Calculated properties

formula  space group  system  method  remark  result
parallel bilayer of MoS2 with its upper layer shifted 5/12 of the cell's long diagonal from AbA AbA stacking  -  at +1% biaxial strain, sites lettered from the bottom, anions in capitals, AbA BcB is at 1/3  r2SCAN+rVV10  not checked against measurements  E − E(AbA BcB) 8.60 meV per unit cell; vertical distance between the nearest atomic planes of adjacent layers 3.152 Å; potential step (top vacuum minus bottom vacuum) -37.0 mV
dissociative electron ionisation of an isolated TiOI2 molecule into TiOI⁺, atomic iodine and 2 outgoing electrons  -  -  PBE0-D3(BJ)//ωB97X-D3(BJ)  not checked against measurements; includes a large, rough spin-orbit shift  thermodynamic energy threshold E_thr at 0 K 10.94 eV
a free-standing (100) film of 6 cation layers cut from cubic (fluorite, Fm-3m) CeO2  -  with 4 H2O taken up on each face per 29 Å² cell  PBEsol on r2SCAN+rVV10 geometries  the same calculation in r2SCAN+rVV10 missed its lab check  surface energy (mean of both faces, relative to the crystal and free H2O at 0 K) -0.82 J m-2; ΔE_ads per H2O vs. the bare slab (exothermic if negative) -1.130 eV
monoclinic HfO2  P2_1/c  Zr_Hf-H_i complex, charge -1, C1 symmetry, local vibrational mode: the 3rd highest of 3  DFT (r2SCAN)  -  fraction of the mode's kinetic energy localized on the defect's H atom 0.79; squared amplitude of the normalised mass-weighted eigenvector on one O atom at a distance of 2.17 Å from the defect H 0.09; squared amplitude of the normalised mass-weighted eigenvector on one O atom at a distance of 2.24 Å from the defect H 0.07